Simulation summary

Formula & Symmetry & Case & Method & Remark & Result \\
\hline
ScClI2 & C2/m & free-standing 2D crystal, thickness 1 layer & HSE06+D3 & - & theoretical smallest direct gap 3.478 eV \\
scandium bismuth sulfide (Sc4BiS2) & P2_1/m & Pb substitutional on Bi, 1/4 substitution & DFT (LDA) & doubtful: it includes the strain energy of another functional's geometry & substitution energy E_sub 0.5 eV \\